DFT results

orthorhombic AlNaI$_{4}$ (#62) by r2SCAN+rVV10 -> bulk modulus 11 GPa